With r2SCAN+D3(BJ), we obtain for C3H5N3O8 (Cmc21) a maximum distance from C to its first-shell neighbors of 1.087 Å.

With r2SCAN+D3(BJ), we obtain for C$_5$H$_6$O$_2$ (P2$_1$/c, No. 14) (at 4.5 GPa) a maximum distance from C to its first-shell neighbors of 1.452 Å and a change in cell volume of -16.83 %.